Relaxed structures from a DFT study of As on Os's site at the I2 stacking fault on (0001) in Os (P63/mmc)

They can include metastable forms and reference structures, such as a clean host or a free molecule. Learned potentials proposed many of the starting structures, and made any amorphous part.

A guest at one site (AsOs143), relaxed in r2SCAN:
144
Lattice="8.2144 -4.7426 0 0 9.4852 0 -1.3691 -0.7904 25.9871" pbc="T T T"
Os 6.846 -3.952 2.113
Os 2.737 -1.581 2.11
Os 5.477 -1.582 2.116
Os 1.368 0.79 2.126
Os 4.106 0.791 2.112
Os 6.844 0.79 2.117
Os 0 3.161 2.11
Os 2.738 3.161 2.112
Os 5.474 3.161 2.114
Os 1.369 5.534 2.116
Os 4.106 5.532 2.117
Os 0 7.905 2.113
Os 4.108 -2.371 4.274
Os 6.845 -2.371 4.284
Os 0 0 4.272
Os 2.739 0 4.273
Os 5.476 -0.001 4.273
Os 1.37 2.372 4.273
Os 4.107 2.371 4.284
Os 6.844 2.372 4.274
Os 0.001 4.743 4.274
Os 2.738 4.743 4.273
Os 5.476 4.742 4.274
Os 1.369 7.114 4.284
Os 6.849 -3.953 6.437
Os 2.739 -1.578 6.435
Os 5.483 -1.584 6.447
Os 1.37 0.791 6.446
Os 4.107 0.79 6.437
Os 6.847 0.791 6.437
Os 0.003 3.161 6.435
Os 2.737 3.162 6.437
Os 5.473 3.16 6.445
Os 1.37 5.54 6.447
Os 4.109 5.534 6.437
Os 0.001 7.908 6.437
Os 4.11 -2.371 8.573
Os 6.861 -2.379 8.594
Os 0.001 0 8.575
Os 2.743 -0.001 8.572
Os 5.479 0.001 8.571
Os 1.371 2.376 8.572
Os 4.095 2.364 8.593
Os 6.846 2.372 8.572
Os 0.002 4.745 8.573
Os 2.74 4.745 8.571
Os 5.478 4.743 8.572
Os 1.37 7.131 8.594
Os 5.473 -1.582 10.739
Os 6.839 0.787 10.735
Os 5.475 3.161 10.739
Os 1.366 5.531 10.739
Os 4.101 5.53 10.735
Os 6.757 -3.97 10.757
Os 2.791 -1.645 10.757
As 1.368 0.79 10.786
Os 4.186 0.773 10.758
Os -0.029 3.24 10.757
Os 2.762 3.239 10.758
Os -0.059 7.836 10.757
Os 5.505 -3.146 13.003
Os 1.371 -0.84 13.031
Os 4.089 -0.779 12.983
Os 6.848 -0.815 13.001
Os -0.042 1.607 13.031
Os 2.786 1.609 13.031
Os 5.454 1.594 13.002
Os 1.37 3.93 12.983
Os 4.107 3.927 13.002
Os 6.868 3.965 12.985
Os 0.028 6.341 13.003
Os 2.718 6.338 13.001
Os 4.105 -2.373 15.166
Os 6.846 -2.373 15.152
Os 0 0 15.166
Os 2.735 0 15.166
Os 5.475 -0.001 15.167
Os 1.368 2.369 15.166
Os 4.104 2.369 15.153
Os 6.844 2.369 15.166
Os -0.002 4.742 15.166
Os 2.737 4.742 15.167
Os 5.474 4.742 15.166
Os 1.368 7.115 15.152
Os 5.475 -3.161 17.304
Os 1.368 -0.79 17.311
Os 4.106 -0.791 17.298
Os 6.843 -0.791 17.303
Os 0 1.58 17.311
Os 2.736 1.58 17.312
Os 5.476 1.581 17.303
Os 1.368 3.951 17.298
Os 4.107 3.952 17.303
Os 6.847 3.953 17.297
Os 0 6.322 17.304
Os 2.737 6.322 17.303
Os 4.108 -2.371 19.473
Os 6.845 -2.371 19.467
Os -0.002 -0.001 19.475
Os 2.739 0 19.472
Os 5.476 0 19.474
Os 1.369 2.373 19.472
Os 4.108 2.372 19.467
Os 6.845 2.372 19.472
Os 0 4.743 19.473
Os 2.738 4.743 19.474
Os 5.477 4.742 19.472
Os 1.369 7.114 19.467
Os 5.477 -3.162 21.633
Os 1.37 -0.79 21.633
Os 4.108 -0.79 21.626
Os 6.846 -0.79 21.631
Os 0.001 1.581 21.633
Os 2.738 1.581 21.634
Os 5.477 1.581 21.631
Os 1.37 3.953 21.626
Os 4.107 3.952 21.631
Os 6.846 3.953 21.628
Os 0 6.324 21.633
Os 2.739 6.324 21.631
Os 4.107 -2.371 23.788
Os 6.845 -2.371 23.783
Os -0.001 0 23.791
Os 2.739 0 23.786
Os 5.475 0 23.79
Os 1.369 2.372 23.786
Os 4.107 2.371 23.784
Os 6.845 2.371 23.787
Os 0 4.743 23.788
Os 2.737 4.742 23.79
Os 5.476 4.743 23.787
Os 1.369 7.113 23.783
Os 5.476 -3.163 25.948
Os 1.369 -0.791 25.944
Os 4.107 -0.79 25.945
Os 6.845 -0.791 25.948
Os 0 1.581 25.944
Os 2.737 1.58 25.949
Os 5.477 1.581 25.947
Os 1.37 3.952 25.945
Os 4.107 3.952 25.947
Os 6.846 3.953 25.941
Os -0.001 6.324 25.948
Os 2.738 6.323 25.948

A guest at one site (AsOs143), relaxed in r2SCAN:
144
Lattice="8.2144 -4.7426 0 0 9.4852 0 -1.3691 -0.7904 25.9871" pbc="T T T"
Os 6.844 -3.952 2.114
Os 2.735 -1.58 2.122
Os 5.476 -1.581 2.111
Os 1.37 0.791 2.114
Os 4.106 0.791 2.11
Os 6.845 0.791 2.108
Os 0 3.159 2.122
Os 2.738 3.161 2.11
Os 5.479 3.163 2.124
Os 1.368 5.533 2.111
Os 4.108 5.533 2.108
Os 0 7.903 2.114
Os 4.105 -2.37 4.276
Os 6.845 -2.367 4.266
Os -0.001 0 4.291
Os 2.743 -0.001 4.267
Os 5.476 0 4.27
Os 1.37 2.376 4.267
Os 4.108 2.372 4.275
Os 6.842 2.367 4.268
Os 0 4.74 4.276
Os 2.738 4.742 4.27
Os 5.471 4.742 4.268
Os 1.373 7.111 4.266
Os 6.84 -3.949 6.409
Os 2.731 -1.576 6.44
Os 5.475 -1.578 6.435
Os 1.376 0.794 6.41
Os 4.11 0.791 6.435
Os 6.845 0.788 6.434
Os 0 3.154 6.44
Os 2.741 3.164 6.435
Os 5.486 3.167 6.441
Os 1.371 5.53 6.435
Os 4.105 5.534 6.434
Os 0 7.898 6.409
Os 4.11 -2.371 8.578
Os 6.846 -2.341 8.585
As 0 0 8.632
Os 2.765 -0.014 8.586
Os 5.478 0.001 8.583
Os 1.371 2.402 8.586
Os 4.106 2.371 8.576
Os 6.822 2.357 8.587
Os 0.002 4.745 8.578
Os 2.74 4.744 8.583
Os 5.452 4.729 8.587
Os 1.395 7.1 8.585
Os 2.716 -1.576 10.74
Os 5.467 -1.599 10.748
Os 4.094 0.807 10.749
Os 6.861 0.789 10.749
Os -0.007 3.14 10.74
Os 2.746 3.142 10.749
Os 5.485 3.167 10.74
Os 1.349 5.534 10.748
Os 4.114 5.547 10.749
Os 6.784 -3.919 10.808
Os 1.426 0.823 10.808
Os -0.002 7.834 10.808
Os 5.483 -3.168 12.972
Os 1.354 -0.777 12.998
Os 4.13 -0.781 13.013
Os 6.836 -0.773 13.011
Os 0.004 1.561 12.998
Os 2.724 1.573 12.969
Os 5.478 1.563 13.011
Os 1.388 3.967 13.013
Os 4.093 3.963 13.011
Os 6.865 3.964 13.003
Os -0.002 6.332 12.972
Os 2.748 6.306 13.011
Os 4.102 -2.369 15.167
Os 6.84 -2.373 15.168
Os -0.001 -0.001 15.171
Os 2.738 0 15.166
Os 5.475 -0.001 15.161
Os 1.369 2.371 15.166
Os 4.109 2.373 15.169
Os 6.846 2.369 15.167
Os -0.001 4.737 15.167
Os 2.737 4.742 15.161
Os 5.474 4.744 15.167
Os 1.365 7.11 15.168
Os 5.475 -3.161 17.3
Os 1.37 -0.793 17.304
Os 4.106 -0.791 17.312
Os 6.845 -0.792 17.309
Os -0.002 1.583 17.304
Os 2.738 1.581 17.299
Os 5.476 1.581 17.307
Os 1.368 3.951 17.312
Os 4.107 3.952 17.307
Os 6.843 3.951 17.307
Os 0 6.322 17.3
Os 2.737 6.323 17.309
Os 4.107 -2.371 19.472
Os 6.846 -2.372 19.476
Os -0.001 0 19.468
Os 2.738 0.002 19.471
Os 5.477 0 19.463
Os 1.37 2.37 19.471
Os 4.109 2.372 19.475
Os 6.846 2.372 19.473
Os 0 4.743 19.472
Os 2.738 4.743 19.463
Os 5.478 4.743 19.473
Os 1.369 7.115 19.476
Os 5.477 -3.16 21.628
Os 1.37 -0.79 21.631
Os 4.108 -0.79 21.633
Os 6.846 -0.79 21.631
Os 0.001 1.582 21.631
Os 2.739 1.582 21.627
Os 5.477 1.581 21.631
Os 1.37 3.953 21.633
Os 4.107 3.953 21.631
Os 6.846 3.953 21.64
Os 0.001 6.323 21.628
Os 2.738 6.324 21.631
Os 4.107 -2.371 23.787
Os 6.845 -2.371 23.789
Os 0.001 0 23.781
Os 2.738 0.001 23.786
Os 5.477 0 23.783
Os 1.37 2.371 23.786
Os 4.108 2.372 23.79
Os 6.846 2.371 23.783
Os 0 4.742 23.787
Os 2.738 4.743 23.783
Os 5.477 4.743 23.783
Os 1.369 7.114 23.789
Os 5.478 -3.161 25.94
Os 1.368 -0.791 25.941
Os 4.107 -0.79 25.947
Os 6.846 -0.791 25.944
Os -0.001 1.58 25.941
Os 2.74 1.582 25.942
Os 5.476 1.582 25.941
Os 1.369 3.952 25.947
Os 4.108 3.951 25.941
Os 0.001 6.324 25.94
Os 2.737 6.324 25.944
Os 6.846 3.952 25.955

A guest at one site (AsOs143), relaxed in r2SCAN:
144
Lattice="8.2144 -4.7426 0 0 9.4852 0 -1.3691 -0.7904 25.9871" pbc="T T T"
Os 6.842 -3.951 2.11
Os 2.737 -1.585 2.109
Os 5.477 -1.582 2.113
Os 1.368 0.79 2.13
Os 4.11 0.792 2.109
Os 6.845 0.791 2.108
Os -0.004 3.163 2.109
Os 2.741 3.164 2.109
Os 5.475 3.161 2.112
Os 1.369 5.534 2.113
Os 4.107 5.532 2.108
Os -0.001 7.901 2.11
Os -0.011 -0.006 4.249
Os 2.749 -0.006 4.248
Os 1.369 2.384 4.248
Os 4.11 -2.37 4.268
Os 6.849 -2.373 4.275
Os 5.476 -0.003 4.268
Os 4.104 2.369 4.274
Os 6.841 2.373 4.268
Os 0.002 4.745 4.268
Os 2.735 4.744 4.268
Os 5.476 4.738 4.268
Os 1.369 7.118 4.275
Os 6.812 -3.94 6.443
Os 2.745 -1.618 6.444
Os 5.474 -1.579 6.444
As 1.372 0.792 6.432
Os 4.141 0.803 6.443
Os 6.846 0.791 6.445
Os -0.028 3.186 6.444
Os 2.766 3.185 6.443
Os 5.48 3.164 6.446
Os 1.369 5.53 6.444
Os 4.108 5.533 6.445
Os -0.006 7.869 6.443
Os 4.113 -2.372 8.592
Os 6.852 -2.373 8.585
Os -0.006 -0.003 8.61
Os 2.745 -0.002 8.609
Os 5.48 -0.003 8.593
Os 1.371 2.378 8.609
Os 4.104 2.369 8.585
Os 6.843 2.371 8.593
Os 0.002 4.748 8.592
Os 2.738 4.747 8.593
Os 5.475 4.741 8.593
Os 1.371 7.121 8.585
Os 5.465 -1.578 10.744
Os 1.363 0.787 10.717
Os 5.481 3.164 10.748
Os 1.366 5.522 10.744
Os 6.837 -3.97 10.758
Os 2.751 -1.578 10.759
Os 4.112 0.77 10.757
Os 6.839 0.787 10.756
Os 0.009 3.172 10.759
Os 2.723 3.176 10.757
Os 4.101 5.53 10.756
Os -0.02 7.906 10.758
Os 5.489 -3.158 13.003
Os 1.372 -0.804 13.009
Os 4.107 -0.788 13
Os 6.853 -0.796 13.001
Os -0.01 1.59 13.009
Os 2.756 1.591 13.011
Os 5.469 1.584 12.999
Os 4.106 3.945 12.999
Os 1.372 3.951 13
Os 6.851 3.956 13.001
Os 0.01 6.333 13.003
Os 2.737 6.333 13.001
Os 4.106 -2.373 15.166
Os 6.844 -2.372 15.165
Os 0.001 0.001 15.164
Os 2.736 0 15.161
Os 5.477 -0.001 15.167
Os 1.368 2.369 15.161
Os 4.107 2.371 15.165
Os 6.844 2.369 15.166
Os -0.002 4.743 15.166
Os 2.738 4.743 15.167
Os 5.473 4.742 15.166
Os 1.368 7.113 15.165
Os 5.476 -3.163 17.304
Os 1.369 -0.79 17.305
Os 4.106 -0.79 17.301
Os 6.844 -0.79 17.304
Os 0 1.58 17.305
Os 2.736 1.58 17.305
Os 5.476 1.579 17.303
Os 1.369 3.951 17.301
Os 4.106 3.953 17.303
Os 6.846 3.953 17.302
Os -0.001 6.324 17.304
Os 2.738 6.322 17.304
Os 4.108 -2.37 19.471
Os 6.846 -2.371 19.47
Os 0 0 19.478
Os 2.739 0 19.47
Os 5.476 0 19.472
Os 1.37 2.372 19.47
Os 4.108 2.372 19.469
Os 6.846 2.372 19.47
Os 0.001 4.743 19.471
Os 2.738 4.742 19.472
Os 5.477 4.742 19.47
Os 1.37 7.114 19.47
Os 5.476 -3.161 21.631
Os 1.37 -0.79 21.629
Os 4.108 -0.791 21.63
Os 6.846 -0.79 21.631
Os 0 1.581 21.629
Os 2.739 1.581 21.631
Os 5.477 1.582 21.63
Os 1.369 3.953 21.63
Os 4.108 3.952 21.63
Os 6.846 3.953 21.629
Os 0 6.323 21.631
Os 2.739 6.324 21.631
Os 4.108 -2.372 23.784
Os 6.845 -2.372 23.781
Os 0 0 23.794
Os 2.737 0.001 23.781
Os 5.476 0 23.786
Os 1.37 2.37 23.781
Os 4.107 2.371 23.783
Os 6.846 2.372 23.781
Os 0 4.743 23.784
Os 2.738 4.743 23.786
Os 5.477 4.743 23.781
Os 1.368 7.114 23.781
Os 1.37 -0.791 25.945
Os 4.106 -0.791 25.943
Os 6.845 -0.79 25.943
Os 0 1.582 25.945
Os 5.476 1.581 25.942
Os 1.369 3.951 25.943
Os 4.107 3.952 25.942
Os 6.845 3.952 25.944
Os 2.738 6.323 25.943
Os 5.477 -3.163 25.95
Os 2.737 1.58 25.951
Os 0 6.325 25.95

A guest at one site (AsOs143), relaxed in r2SCAN:
144
Lattice="8.2144 -4.7426 0 0 9.4852 0 -1.3691 -0.7904 25.9871" pbc="T T T"
Os 6.811 -3.94 2.116
Os 2.743 -1.617 2.116
Os 5.471 -1.578 2.115
As 1.369 0.79 2.12
Os 4.14 0.803 2.116
Os 6.845 0.79 2.116
Os -0.029 3.184 2.116
Os 2.766 3.184 2.116
Os 5.481 3.164 2.115
Os 1.369 5.528 2.115
Os 4.106 5.533 2.116
Os -0.006 7.868 2.116
Os 4.109 -2.371 4.284
Os 6.85 -2.374 4.275
Os -0.012 -0.007 4.306
Os 2.748 -0.006 4.306
Os 5.477 -0.003 4.284
Os 1.369 2.383 4.306
Os 4.102 2.368 4.275
Os 6.842 2.372 4.284
Os 0.001 4.744 4.284
Os 2.736 4.744 4.284
Os 5.475 4.74 4.284
Os 1.369 7.12 4.275
Os 5.479 -1.582 6.445
Os 1.369 0.791 6.43
Os 5.475 3.161 6.447
Os 1.369 5.536 6.445
Os 6.843 -3.949 6.452
Os 2.738 -1.585 6.453
Os 4.111 0.793 6.452
Os 6.846 0.791 6.451
Os -0.003 3.163 6.453
Os 2.742 3.163 6.452
Os 4.108 5.533 6.451
Os 0.001 7.901 6.452
Os 4.109 -2.371 8.588
Os 6.847 -2.371 8.581
Os 0 0 8.586
Os 2.739 0.001 8.588
Os 5.476 0 8.589
Os 1.37 2.372 8.588
Os 4.107 2.371 8.581
Os 6.847 2.372 8.589
Os 0.001 4.744 8.588
Os 2.739 4.743 8.589
Os 5.478 4.743 8.589
Os 1.37 7.115 8.581
Os 5.469 -1.578 10.748
Os 1.363 0.787 10.732
Os 6.839 0.787 10.745
Os 1.368 5.525 10.748
Os 4.101 5.53 10.745
Os 6.845 -3.961 10.754
Os 2.739 -1.581 10.755
Os 4.106 0.783 10.754
Os 0.001 3.163 10.755
Os 2.731 3.164 10.754
Os 5.477 3.162 10.751
Os -0.008 7.908 10.754
Os 5.485 -3.159 13.004
Os 1.377 -0.797 13.002
Os 4.108 -0.79 12.996
Os 6.852 -0.795 13.001
Os -0.002 1.591 13.002
Os 2.745 1.585 13.005
Os 5.474 1.587 12.999
Os 4.112 3.947 12.999
Os 1.37 3.953 12.996
Os 6.845 3.952 12.996
Os 0.006 6.33 13.004
Os 2.737 6.332 13.001
Os 4.107 -2.373 15.161
Os 6.844 -2.372 15.161
Os -0.001 -0.001 15.166
Os 2.737 0 15.162
Os 5.475 -0.001 15.163
Os 1.369 2.37 15.162
Os 4.106 2.37 15.161
Os 6.845 2.37 15.161
Os -0.001 4.743 15.161
Os 2.736 4.742 15.163
Os 5.475 4.743 15.161
Os 1.368 7.114 15.161
Os 5.475 -3.163 17.303
Os 1.368 -0.79 17.299
Os 4.107 -0.791 17.3
Os 6.844 -0.79 17.302
Os 0 1.58 17.299
Os 2.737 1.58 17.303
Os 5.477 1.58 17.301
Os 1.368 3.952 17.3
Os 4.107 3.953 17.301
Os 6.845 3.952 17.298
Os -0.001 6.323 17.303
Os 2.738 6.322 17.302
Os 4.109 -2.372 19.468
Os 6.845 -2.372 19.464
Os 0.001 0 19.482
Os 2.737 0.001 19.465
Os 5.477 0 19.471
Os 1.37 2.37 19.465
Os 4.107 2.371 19.466
Os 6.847 2.373 19.465
Os 0 4.744 19.468
Os 2.739 4.743 19.471
Os 5.478 4.743 19.465
Os 1.368 7.114 19.464
Os 5.478 -3.162 21.636
Os 1.37 -0.79 21.629
Os 4.108 -0.79 21.626
Os 6.846 -0.79 21.627
Os 0.001 1.582 21.629
Os 2.738 1.581 21.637
Os 5.477 1.581 21.626
Os 1.37 3.952 21.626
Os 4.108 3.953 21.626
Os 6.846 3.953 21.629
Os 0.001 6.325 21.636
Os 2.739 6.324 21.627
Os 4.109 -2.372 23.785
Os 6.842 -2.37 23.778
Os 0.001 0 23.8
Os 2.742 0.001 23.778
Os 5.477 0 23.781
Os 1.372 2.374 23.778
Os 4.106 2.371 23.784
Os 6.845 2.368 23.779
Os 0 4.744 23.785
Os 2.739 4.743 23.781
Os 5.473 4.744 23.779
Os 1.369 7.11 23.778
Os 2.741 -3.161 25.939
Os 5.481 -3.164 25.947
Os 1.38 -0.795 25.917
Os 4.108 -0.793 25.939
Os 0.001 1.592 25.917
Os 2.733 1.578 25.947
Os 5.474 1.582 25.939
Os 4.107 3.949 25.939
Os 6.836 3.947 25.919
Os -1.367 3.954 25.939
Os 1.368 3.954 25.939
Os 0 6.329 25.947

A guest at one site (AsOs143), relaxed in r2SCAN:
144
Lattice="8.2144 -4.7426 0 0 9.4852 0 -1.3691 -0.7904 25.9871" pbc="T T T"
Os 6.832 -3.947 2.144
Os 2.733 -1.58 2.115
Os 5.472 -1.583 2.124
Os 1.378 0.796 2.141
Os 4.106 0.794 2.124
Os 6.847 0.788 2.124
Os -0.001 3.157 2.115
Os 2.741 3.159 2.124
Os 5.479 3.163 2.115
Os 1.365 5.53 2.124
Os 4.106 5.536 2.124
Os -0.002 7.89 2.144
Os 4.105 -2.371 4.277
Os 6.845 -2.368 4.285
Os -0.001 -0.001 4.258
Os 2.741 -0.002 4.283
Os 5.475 -0.001 4.281
Os 1.369 2.374 4.283
Os 4.108 2.372 4.279
Os 6.841 2.368 4.285
Os -0.001 4.74 4.277
Os 2.737 4.742 4.281
Os 5.471 4.741 4.285
Os 1.372 7.112 4.285
Os 6.845 -3.952 6.447
Os 2.738 -1.58 6.44
Os 5.477 -1.58 6.447
Os 1.369 0.79 6.448
Os 4.108 0.79 6.448
Os 6.845 0.791 6.449
Os 0 3.161 6.44
Os 2.738 3.163 6.448
Os 5.477 3.162 6.439
Os 1.37 5.533 6.447
Os 4.107 5.533 6.449
Os 0 7.904 6.447
Os 4.107 -2.37 8.587
Os 6.847 -2.371 8.59
Os 0.001 0 8.578
Os 2.739 0 8.589
Os 5.477 0 8.585
Os 1.369 2.372 8.589
Os 4.109 2.373 8.587
Os 6.845 2.373 8.589
Os 0.001 4.741 8.587
Os 2.739 4.743 8.585
Os 5.478 4.742 8.589
Os 1.37 7.115 8.59
Os 6.838 -3.949 10.749
Os 2.731 -1.584 10.744
Os 5.474 -1.585 10.745
Os 4.102 0.791 10.746
Os 6.844 0.79 10.747
Os -0.006 3.157 10.744
Os 2.736 3.157 10.746
Os 5.469 3.158 10.745
Os 1.364 5.533 10.745
Os 4.107 5.532 10.747
Os -0.001 7.896 10.749
Os 1.368 0.79 10.752
Os 5.477 -3.16 12.998
Os 1.371 -0.785 12.999
Os 4.113 -0.786 13.003
Os 6.847 -0.784 13.002
Os 0.005 1.58 12.999
Os 2.737 1.58 12.997
Os 5.482 1.579 13
Os 1.376 3.955 13.003
Os 4.109 3.958 13
Os 6.852 3.956 13.012
Os 0.002 6.323 12.998
Os 2.745 6.322 13.002
Os 4.106 -2.371 15.162
Os 6.845 -2.371 15.162
Os -0.001 -0.001 15.159
Os 2.737 0 15.161
Os 5.476 0 15.161
Os 1.369 2.371 15.161
Os 4.107 2.371 15.162
Os 6.845 2.371 15.158
Os -0.001 4.741 15.162
Os 2.737 4.742 15.161
Os 5.476 4.742 15.158
Os 1.369 7.113 15.162
Os 5.477 -3.161 17.296
Os 1.368 -0.791 17.296
Os 4.107 -0.791 17.301
Os 6.845 -0.792 17.3
Os -0.001 1.58 17.296
Os 2.739 1.582 17.298
Os 5.476 1.582 17.296
Os 1.369 3.952 17.301
Os 4.108 3.951 17.296
Os 6.846 3.952 17.311
Os 0.001 6.324 17.296
Os 2.736 6.324 17.3
Os 4.108 -2.371 19.467
Os 6.846 -2.373 19.476
Os 0.002 0.001 19.468
Os 2.739 0.001 19.466
Os 5.478 0.001 19.466
Os 1.37 2.371 19.466
Os 4.111 2.373 19.477
Os 6.846 2.37 19.468
Os 0 4.743 19.467
Os 2.74 4.743 19.466
Os 5.476 4.744 19.468
Os 1.368 7.116 19.476
Os 5.477 -3.157 21.624
Os 1.374 -0.792 21.624
Os 4.108 -0.79 21.622
Os 6.846 -0.792 21.63
Os 0.001 1.585 21.624
Os 2.74 1.582 21.63
Os 5.474 1.579 21.624
Os 1.37 3.953 21.622
Os 4.104 3.951 21.624
Os 6.846 3.953 21.645
Os 0.004 6.322 21.624
Os 2.737 6.325 21.63
Os 4.104 -2.37 23.778
Os 6.845 -2.377 23.786
Os 0.008 0.005 23.759
Os 2.74 0.002 23.777
Os 5.477 -0.003 23.777
Os 1.372 2.372 23.777
Os 4.112 2.374 23.786
Os 6.845 2.363 23.759
Os -0.001 4.739 23.778
Os 2.736 4.745 23.777
Os 5.469 4.746 23.759
Os 1.364 7.116 23.786
Os 5.47 -3.125 25.946
Os 1.404 -0.804 25.946
Os 4.107 -0.79 25.948
Os 6.845 -0.786 25.946
Os 0.006 1.618 25.946
Os 2.734 1.578 25.946
Os 5.447 1.557 25.946
Os 4.072 3.939 25.946
Os 1.369 3.952 25.948
Os 0.029 6.3 25.946
Os 2.742 6.321 25.946
As 6.844 3.951 25.963
